Computed values

germanium-I, O substitutional (OGe), at the experimental lattice constant, q = -2, point group Cs | r2SCAN | average O–Ge bond length (2 bonds of the defect O, 64-site supercell, single k-point): 1.827 angstrom | total spin magnetic moment: 0 Bohr magnetons